## Hf3Rh2In3 (P-62m, no. 189)
PBEsol+SOC results
ħω_max: 23 meV

## NiCuZn2 (P4/mmm)
r²SCAN results
ħω_max: 32 meV

## V2H (I41/amd, no. 141)
r²SCAN results
ħω_max: 240 meV

## Rh6SnSb (Fm-3m, no. 225)
r²SCAN results
ħω_max: 29 meV

## Sr2MgAu4Al3 (P-4m2, no. 115)
PBEsol+SOC results
ħω_max: 36 meV

## Ca2Zn3Ga (Cm, no. 8)
r²SCAN results
ħω_max: 27 meV

## Rh2Ge (Pnma, no. 62)
r²SCAN results
ħω_max: 32 meV

## tetragonal WSi2 (I4/mmm, no. 139)
r²SCAN results
ħω_max: 58 meV

## Sc4Bi3Se (Cmmm)
r²SCAN results
ħω_max: 30 meV

## Sc3P2Te (P63/mmc)
r²SCAN results
ħω_max: 44 meV

## MgRh4Zn2Ge (P4/mmm, no. 123)
r²SCAN results
ħω_max: 41 meV

## cubic Ti2C
r²SCAN results
ħω_max: 90 meV